Computed values

According to r²SCAN, a free-standing (110) slab, 1.12 nm thick, of Mo (Im-3m) (5-atomic-layer slab, ordered Cl adsorption on the top side at 7.1 × 10¹⁴ atoms/cm², conduction along [1-1-1] at 300 K, site-projected within atomic spheres) (remark: the adsorbed atoms are so close that they probably repel and overlap) has a share of the ballistic conductance (on the adsorbed Cl) of 1.2 %, a share of the ballistic conductance (layer 1 from the top) of 24.0 %, a share of the ballistic conductance (layer 2 from the top) of 13.6 %, a share of the ballistic conductance (layer 3 from the top) of 15.7 %, a share of the ballistic conductance (layer 4 from the top) of 14.6 % and a share of the ballistic conductance (layer 5 from the top) of 31.1 %.